DFT results

| Compound | Symmetry | System | Method | Result |
|---|---|---|---|---|
| (110)-oriented AlIrNb$_6$ surface | Pm$\bar{3}$, No. 200 | - | DFT (r2SCAN) | WF 4.01 eV |
| GaBeNS | R3m, No. 160 | - | DFT (r2SCAN) | mean atomic volume 12.7 Å3/atom |
| Ti$_2$AlAsO$_8$ | I$\bar{4}$2d, No. 122 | temperature: 300 | Boltzmann equation in the hybrid HSE06 | κ$_l$,avg (HSE06, T = 300 K) 18.5 W m⁻¹ K⁻¹; HSE06-BTE phonon thermal conductivity at room temperature, minimised over all directions 17.15 W m⁻¹ K⁻¹; ratio of maximum to minimum directional lattice thermal conductivity at room temperature from the Boltzmann transport equation with HSE06 1.12; mean relative phonon linewidth at room temperature (BTE, HSE06) 1.33 % |
| Al$_2$SiSe | I$\bar{4}$2d, No. 122 | - | Boltzmann equation in r2SCAN | wave-like tunneling fraction of the lattice thermal conductivity at room temperature from the Boltzmann transport equation with r2SCAN 1.00 %; lattice thermal conductivity anisotropy ratio κ$_{max}$/κ$_{min}$ at room temperature (BTE, r2SCAN) 1.06; lowest directional κ$_L$ at room temperature (r2SCAN, phonon BTE) 17.42 W m⁻¹ K⁻¹; r2SCAN Boltzmann-equation mean phonon linewidth relative to frequency at room temperature 0.80 %; directionally averaged lattice contribution to the thermal conductivity at room temperature (DFT, r2SCAN) 18.1 W m⁻¹ K⁻¹ |
| GaCoAs | F$\bar{4}$3m, No. 216 | - | DFT (r2SCAN) | magnetic moment per atom 0.00 Bohr magnetons per atom |
| CaVO3 | P21/c | - | r2SCAN+U | computed direct gap E$_g$^dir 0.67 eV |
| Bi$_2$Y$_5$O$_6$F$_9$ | C2, No. 5 | - | DFT (r2SCAN) | mean atomic volume 13.5 Å3/atom |
| HfSc$_2$N$_3$ | P$\bar{3}$m1, No. 164 | - | DFT (r2SCAN) | width of the transparency window above the lowest plasmon 0.75 eV; width of the energy window where the principal components of Re ε differ in sign 0.00 eV; chroma 69; L* colour parameter 45; red–green coordinate a* 69; b* (yellowness/blueness) -1 |
| ScVC2 | P63/mmc | spin-orbit: if heavy | phonons alone in r2SCAN, at 300 K | resistivity due to electron-phonon scattering at room temperature 12.20 micro-ohm cm; electron MFP at room temperature (r²SCAN, incl. SOC correction if any) 11.3 nm |
| AgBa$_2$P | Fm$\bar{3}$m, No. 225 | temperature: 600, bands: hse06, carriers: holes, doping: 19 | strained cells' stresses (r2SCAN+rVV10) | longitudinal elastic stiffness given to AMSET 70 GPa |
| SnRb$_2$Br$_2$F$_2$ | Pnma, No. 62 | - | r2SCAN+rVV10 | modulus of rigidity (G) 7 GPa; Young modulus 18 GPa |
| Ru$_2$TiO$_6$ | P2$_1$/c, No. 14 | - | DFT (r2SCAN) | bulk elastic modulus 253 GPa |
| AlGaTe$_2$ | P6$_3$mc, No. 186 | carriers: electrons | a thermal average over PBEsol's bands (fitted to HSE06's, with spin-orbit coupling) | electron conductivity effective mass (HSE06) 0.345 m_0 |
| Ta$_3$Ti$_2$Mg$_4$N$_9$ | C2/m, No. 12 | - | DFT (r2SCAN) | magnetic moment per atom 0.00 Bohr magnetons per atom |
| luzonite AlGa$_3$As$_4$ | P$\bar{4}$3m, No. 215 | - | DFT (r2SCAN) | ρ 4.89 g/cm^3; signed distance to the hull of all other phases (positive above) 2 meV/atom |
| Ta$_3$Si$_2$ | P4/mbm, No. 127 | - | r2SCAN+rVV10 | width of the energy window where the principal components of Re ε differ in sign 0.00 eV; chroma 6; L* colour parameter 78; red–green coordinate a* -1; b* (yellowness/blueness) 6; smallest principal plasma frequency ħω_p 3.02 eV |
| Co$_2$BeO$_4$ | Fd$\bar{3}$m, No. 227 | temperature: 300 | hybrid DFT (HSE06) | largest principal value of the lattice thermal conductivity tensor at room temperature (HSE06, phonon BTE) 75.62 W m⁻¹ K⁻¹; average lattice thermal conductivity without isotope scattering at room temperature from the Boltzmann transport equation using HSE06 75.76 W m⁻¹ K⁻¹; 4-phonon scattering normalised by total scattering for heat-transporting modes at room temperature (phonon Boltzmann equation, HSE06 hybrid DFT) 1.9 %; HSE06 BTE mean free path Λ$_{50}$ at 50% thermal conductivity accumulation at room temperature 108.8 nm; phonon thermal conductivity along a at room temperature from the BTE with HSE06 force constants 75.62 W m⁻¹ K⁻¹; κ$_L$ along b at room temperature (BTE, HSE06) 75.62 W m⁻¹ K⁻¹ |
| GaAlTeO6 | P42nm | - | hybrid DFT (HSE06) | computed E$_g$ 3.69 eV |
| HfNbONS2 | R3m | - | HSE06, on the structure from r2SCAN+rVV10 | HSE06 electronic dielectric constant 8.32 |
| VFeSb | F-43m | - | DFT (r2SCAN) | ρ 7.98 g/cm^3; cohesive energy (E$_{coh}$) 4.07 eV per atom |
| In$_3$SeS$_3$ | I$\bar{4}$3m, No. 217 | - | DFT (r2SCAN) | enthalpy of formation -0.67 eV per atom |
| ScRbO$_2$ | P6$_3$/mmc, No. 194 | - | hybrid DFT (HSE06) | computed direct gap E$_g$^dir 5.56 eV |
| (103)-oriented Ag$_2$SrSi$_2$ surface | I4/mmm, No. 139 | - | DFT (r2SCAN) | WF 3.70 eV |
| SmTm9Bi2Pt2Sn7Ge2SiO42 | C2/m | temperature: 300 | DFT (r2SCAN) | isotope-pure κ$_{ph}$ at room temperature, averaged over directions (BTE, r2SCAN) 2.07 W m⁻¹ K⁻¹; fractional four-phonon contribution to the inverse lifetime of heat-carrying phonons at room temperature from Boltzmann transport theory at the r2SCAN level 11.7 %; phonon mean free path at 50% cumulative lattice thermal conductivity at room temperature (BTE, r2SCAN) 43.4 nm |